When cubic Cr4AgCdSe8 (F-43m) is calculated with PBEsol+SOC, the density of states within about 0.4 eV of the Fermi energy is 0.333 states/eV per atom, the maximum local spin moment is 2.931 μ_B and the largest single-atom μ_orb (magnitude) is 0.013 μ_B.
We ran SOGGA on orthorhombic TiV2CrN4 (Imma) (Imma site ordering, fraction of unlike pairs = 46%) and found that its density of states within about 0.4 eV of the Fermi energy is 0.681 states/eV per atom, its spin polarization near EF is 21.49 % and its maximum local spin moment is 2.008 μ_B.
We ran HSE06 on UCo2Ni2In (Imm2) and found that its density of states within about 0.4 eV of the Fermi energy is 0.491 states/eV per atom.
When monoclinic Mo3ZrS7Te (Pm) is calculated with rev-vdW-DF2, the density of states within about 0.4 eV of the Fermi energy is 0.367 states/eV per atom.
We ran OFR2 on monoclinic Au8Ag3 (C2/m) (+3% (001) biaxial strain, out-of-plane dimension fixed) and found that its density of states within about 0.4 eV of the Fermi energy is 0.274 states/eV per atom.
We ran r²SCAN+D3(BJ)-ATM on Nb5Ge3 (I4/mcm) (-0.5% biaxial strain in the (100) plane) and found that its density of states within about 0.4 eV of the Fermi energy is 0.411 states/eV per atom.
We ran mBEEF on orthorhombic Ti3TaC3 (Cmcm) (+0.8% equibiaxial strain in (010)) and found that its density of states within about 0.4 eV of the Fermi energy is 0.357 states/eV per atom.
We ran WC on cubic TiNb15 (Pm-3m) and found that its density of states within about 0.4 eV of the Fermi energy is 1.477 states/eV per atom.
We ran HSEsol on Ti4Ta4TeSe3 (I4mm) and found that its density of states within about 0.4 eV of the Fermi energy is 0.434 states/eV per atom.
We ran LDA on tetragonal W2Ir4CuNi (P4/nmm) and found that its density of states within about 0.4 eV of the Fermi energy is 0.687 states/eV per atom.
We ran PBEsol on orthorhombic WPt6Ti5 (Cmmm) (in the WRu6Ti5 lattice) and found that its density of states within about 0.4 eV of the Fermi energy is 0.922 states/eV per atom.
When tetragonal LaRh2Si2 (I4/mmm) (in the URh2Si2 lattice) is calculated with AM05, the density of states within about 0.4 eV of the Fermi energy is 0.486 states/eV per atom.
When Ca3W2N6 (I4/mmm) is calculated with TASK, the density of states within about 0.4 eV of the Fermi energy is 0.067 states/eV per atom.
When monoclinic Pd4In3Sn3 (Pm) is calculated with OFR2, the density of states within about 0.4 eV of the Fermi energy is 0.373 states/eV per atom.
When trigonal Mn6SSe4Te (P3m1) (in the Zn6SSe4Te lattice) is calculated with PBEsol, the density of states within about 0.4 eV of the Fermi energy is 0.761 states/eV per atom, the spin polarization near EF is -48.27 % and the maximum local spin moment is 4.189 μ_B.
We ran r2SCAN on orthorhombic Ta2Ni5Pd5 (Pmmm) and found that its density of states within about 0.4 eV of the Fermi energy is 0.744 states/eV per atom.
When tetragonal Ti2TaMo5 (P4/mmm) is calculated with r2SCAN, the density of states within about 0.4 eV of the Fermi energy is 1.031 states/eV per atom and the ΔE relative to the I4/mmm configuration is -1.483 meV per atom.
We ran GFN1-xTB (tight binding) on monoclinic TaW3S5Se3 (Cm) (-1% equibiaxial strain in (100)) and found that its density of states within about 0.4 eV of the Fermi energy is 0.415 states/eV per atom.
We ran r²SCAN+rVV10 on tetragonal Fe4CoNi15 (P4/mmm) (at 6 gigapascals) and found that its density of states within about 0.4 eV of the Fermi energy is 0.707 states/eV per atom, its spin polarization near EF is -59.86 % and its maximum local spin moment is 3.177 μ_B.
When hexagonal niobium(IV) selenide (NbSe2) (P6_3mc) (under uniaxial strain of -0.5% in the [11-20] direction) is calculated with rev-vdW-DF2, the density of states within about 0.4 eV of the Fermi energy is 0.742 states/eV per atom, the strain energy is 0.236 meV per atom and the axial stress under uniaxial loading (tensile positive) is -0.640 GPa.
When BaSrAu2Sn (Imm2) (Imm2 order with 47% unlike pairs) is calculated with r2SCAN, the density of states within about 0.4 eV of the Fermi energy is 0.327 states/eV per atom and the energy relative to the Imm2 ordering with 100% unlike pairs is -4.219 meV per atom.
We ran rVV10 on monoclinic VSnTeS2Se (Cm) (in the NbSnTeS2Se lattice) and found that its density of states within about 0.4 eV of the Fermi energy is 0.604 states/eV per atom, its spin polarization near EF is 25.30 % and its maximum local spin moment is 0.896 μ_B.
When trigonal Hf2Zr2NbS10 (P3m1) (at 1 gigapascals) is calculated with OFR2, the density of states within about 0.4 eV of the Fermi energy is 0.208 states/eV per atom.
When trigonal La6TiNbBi10 (P-31m) (+1% equibiaxial strain in (0001)) is calculated with N12, the density of states within about 0.4 eV of the Fermi energy is 0.741 states/eV per atom.
When orthorhombic Co10NiPtAl4 (Imm2) (under uniaxial strain of -4.5% in the [100] direction) is calculated with SOGGA, the density of states within about 0.4 eV of the Fermi energy is 1.163 states/eV per atom, the spin polarization near EF is -61.00 % and the maximum local spin moment is 1.393 μ_B.
We ran LDA on tetragonal Ti2FeIr2CuGa2 (I-4) and found that its density of states within about 0.4 eV of the Fermi energy is 0.404 states/eV per atom.
We ran PBEsol on monoclinic Mg2HgO3 (P2/m) (in the Mg2CdO3 lattice) and found that its density of states within about 0.4 eV of the Fermi energy is 0.127 states/eV per atom.
We ran PBEsol on triclinic SrMoW5S8 (P1) (at 15 gigapascals) and found that its density of states within about 0.4 eV of the Fermi energy is 0.397 states/eV per atom.
We ran r²SCAN+rVV10 on trigonal GeSi3C3Sn (P3m1) (under uniaxial strain of -2% in the [0001] direction) and found that its density of states within about 0.4 eV of the Fermi energy is 0.103 states/eV per atom.
When tetragonal ScCu2Zn (P4/mmm) (P4/mmm site ordering, fraction of unlike pairs = 33%) is calculated with AM05, the density of states within about 0.4 eV of the Fermi energy is 0.580 states/eV per atom.
We ran optB88-vdW on trigonal Ir2CoPtSi2 (P3m1) and found that its density of states within about 0.4 eV of the Fermi energy is 0.654 states/eV per atom, its spin polarization near EF is -34.62 % and its maximum local spin moment is 1.207 μ_B.
When HfWN2 (P-6) (-0.8% biaxial strain in the (10-10) plane) is calculated with LDA, the density of states within about 0.4 eV of the Fermi energy is 0.152 states/eV per atom, the strain energy is 2.821 meV per atom and the average in-plane normal stress (+ tensile, − compressive) is -5.170 GPa.